Simulation summary

the study of adsorption in HSE06 (starting from r2SCAN+rVV10's structures) gives Ga2Se2SrTe2(011) (space group Cccm) an adsorption energy of O by HSE06 of 1.38 eV, an adsorption energy of S by HSE06 of 0.06 eV and an adsorption energy of O less that of S by HSE06 of 1.33 eV.
the study of adsorption in HSE06 (starting from r2SCAN's structures) gives Ga2Nb5Sb(001) (space group I4/mcm) an adsorption energy of O by HSE06 of -3.363 eV.